DFT results

formula; symmetry; case; functional; mean electron mass [m_e]
Mg2Zn2TeSe3; Fmm2; -0.75% biaxial strain in the (001) plane; GGA-PBE; 0.14
orthorhombic Ge₃SiO₈; Immm; -; GGA-PBE; 0.26